Calculated properties

* Al₆SbPAs₄ [Cm]: r2SCAN (remark: doubtful: it includes the strain energy of another functional's geometry) enthalpy of mixing ΔH_mix from the Imm2 end members Al₃PAs₂ and Al₃SbAs₂ 10.58 meV/atom
* Al₁₂Sb₃PAs₈ [Cm]: HSE03 (remark: doubtful: it includes the strain energy of another functional's geometry) enthalpy of mixing ΔH_mix from the Imm2 end members Al₃PAs₂ and Al₃SbAs₂ 6.466 meV/atom